DFT results

r2SCAN gives a Zn atom (bonded to 4 O; 3.26 Å from the defect) at an O vacancy (charge 0; the missing O was bonded to 2 In, 1 Ga and 1 Zn; nearest metals Ga at 2.0 Å, Zn at 2.5 Å, In at 2.6 Å, In at 2.9 Å and Zn at 3.3 Å) in amorphous InGaZnO$_4$ with a low mass density of 4.75 g cm⁻³ (remark: not checked against measurements; a learned potential made the glass; with the core hole its sign may differ) an initial-state Zn 1s binding energy relative to the average for zinc in the defect-free film of 0.37 eV and a Zn 1s binding energy shift without final-state effects, relative to the same atom in the absence of the defect of 0.00 eV. r2SCAN predicts that a Zn atom (bonded to 4 O; 2.35 Å from the defect) at interstitial H (charge -1; as a hydroxyl; nearest metals Zn at 2.3 Å, Zn at 2.3 Å, Zn at 2.4 Å, Zn at 2.5 Å and Zn at 2.7 Å) in amorphous In-Zn-O with In:Zn = 1:3 (remark: not checked against measurements; a learned potential made the glass; it may ionize in a larger cell; metals trap two of the electrons, and in HSE06 such forms are almost never as stable as charge +1; includes a lasting rearrangement of the glass; without the cell's charged background, about 0.2 eV higher per unit of positive charge; with the core hole its sign may differ) has an initial-state Zn 1s binding energy relative to the average for zinc in the defect-free film of -0.10 eV and a Zn 1s binding energy shift without final-state effects, relative to the same atom in the absence of the defect of -0.01 eV.